TiW (space group Pmmn) by r2SCAN → interband contribution to ε2 at 3 eV 19, interband contribution to ε2 at 5 eV 17
ordered LaGa₁.₅Al₂.₅ (space group Ibam, orthorhombic) by r2SCAN → interband contribution to ε2 at 3 eV 21, interband contribution to ε2 at 5 eV 6.7
ScMgPd₂Ga₂ (space group P-3m1, trigonal) by r2SCAN → interband contribution to ε2 at 0.5 eV 49, interband contribution to ε2 at 0.75 eV 33, interband contribution to ε2 at 1 eV 18, interband contribution to ε2 at 1.25 eV 11, interband contribution to ε2 at 1.5 eV 13, interband contribution to ε2 at 2 eV 11
TiPt₂Zn (space group I4/mmm, tetragonal) by r2SCAN → interband contribution to ε2 at 0.5 eV 55, interband contribution to ε2 at 0.75 eV 42, interband contribution to ε2 at 1 eV 33, interband contribution to ε2 at 1.25 eV 26, interband contribution to ε2 at 1.5 eV 21, interband contribution to ε2 at 2 eV 29
Hf₄RuRh₃ (space group I4/mmm, tetragonal) by r2SCAN → interband contribution to ε2 at 0.5 eV 82, interband contribution to ε2 at 0.75 eV 34, interband contribution to ε2 at 1 eV 17, interband contribution to ε2 at 1.25 eV 13, interband contribution to ε2 at 1.5 eV 13, interband contribution to ε2 at 2 eV 11
Li₂RhH₄ (space group I4/mmm, tetragonal) by r2SCAN → interband contribution to ε2 at 3 eV 1.0, interband contribution to ε2 at 5 eV 3.6
Zr₃PdPt₂Zn₂Al (space group Amm2, orthorhombic) by r2SCAN → interband contribution to ε2 at 0.5 eV 63, interband contribution to ε2 at 0.75 eV 39, interband contribution to ε2 at 1 eV 21, interband contribution to ε2 at 1.25 eV 21, interband contribution to ε2 at 1.5 eV 22, interband contribution to ε2 at 2 eV 29
RhIrPt₂ (space group R3m, rhombohedral) by r2SCAN → interband contribution to ε2 at 3 eV 14, interband contribution to ε2 at 5 eV 4.3
Sr2AgAu3Sb4 (space group P-4m2) by r²SCAN+rVV10 → interband contribution to ε2 at 3 eV 14, interband contribution to ε2 at 5 eV 6.2
SrRu₂Ge₂B (space group P4/mmm, tetragonal) by r2SCAN → interband contribution to ε2 at 0.5 eV 2.9, interband contribution to ε2 at 0.75 eV 12, interband contribution to ε2 at 1 eV 13, interband contribution to ε2 at 1.25 eV 30, interband contribution to ε2 at 1.5 eV 21, interband contribution to ε2 at 2 eV 13
Ti₃WMn₂ (space group P4/mmm, tetragonal) by r2SCAN → interband contribution to ε2 at 0.5 eV 115, interband contribution to ε2 at 0.75 eV 55, interband contribution to ε2 at 1 eV 32, interband contribution to ε2 at 1.25 eV 30, interband contribution to ε2 at 1.5 eV 27, interband contribution to ε2 at 2 eV 17
Sr₃Pd₄As₄ (space group Immm, orthorhombic) by r2SCAN → interband contribution to ε2 at 3 eV 6.7, interband contribution to ε2 at 5 eV 6.2
Pd₁₄AlSn (space group P4/mmm, tetragonal) by r2SCAN → interband contribution to ε2 at 3 eV 10, interband contribution to ε2 at 5 eV 5.2
NbWMo (space group I4mm, tetragonal) by r2SCAN → interband contribution to ε2 at 3 eV 22, interband contribution to ε2 at 5 eV 24
La₂ZnGa₁₀ (space group I4/mmm, tetragonal) by r2SCAN → interband contribution to ε2 at 3 eV 19, interband contribution to ε2 at 5 eV 6.5
Y₃Ni₂Ga₇ (space group Cmmm, orthorhombic) by r2SCAN → interband contribution to ε2 at 0.5 eV 41, interband contribution to ε2 at 0.75 eV 41, interband contribution to ε2 at 1 eV 39, interband contribution to ε2 at 1.25 eV 41, interband contribution to ε2 at 1.5 eV 35, interband contribution to ε2 at 2 eV 15
Hf2NbIn (space group P4/mmm) by r2SCAN → interband contribution to ε2 at 3 eV 20, interband contribution to ε2 at 5 eV 11
Tl2O3 (space group Ia-3) by r2SCAN → interband contribution to ε2 at 3 eV 3.1, interband contribution to ε2 at 5 eV 3.6
Y2CoAl (space group P4/mmm) by r2SCAN → interband contribution to ε2 at 3 eV 17, interband contribution to ε2 at 5 eV 7.0
Mg₃Pt₂ (space group P-3m1, trigonal) by r2SCAN → interband contribution to ε2 at 3 eV 8.3, interband contribution to ε2 at 5 eV 3.4
HfNbGa2 (space group Amm2) by r2SCAN → interband contribution to ε2 at 0.5 eV 23, interband contribution to ε2 at 0.75 eV 24, interband contribution to ε2 at 1 eV 22, interband contribution to ε2 at 1.25 eV 24, interband contribution to ε2 at 1.5 eV 23, interband contribution to ε2 at 2 eV 18
Y₅Si₃H (space group P6₃/mcm, hexagonal) by r2SCAN → interband contribution to ε2 at 0.5 eV 28, interband contribution to ε2 at 0.75 eV 23, interband contribution to ε2 at 1 eV 18, interband contribution to ε2 at 1.25 eV 15, interband contribution to ε2 at 1.5 eV 17, interband contribution to ε2 at 2 eV 14
Sr₂AuZn₄Al₃ (space group P-4m2, tetragonal) by r2SCAN → interband contribution to ε2 at 3 eV 9.2, interband contribution to ε2 at 5 eV 4.9
CaLaGa (space group Cmcm, orthorhombic) by r2SCAN → interband contribution to ε2 at 3 eV 5.7, interband contribution to ε2 at 5 eV 5.4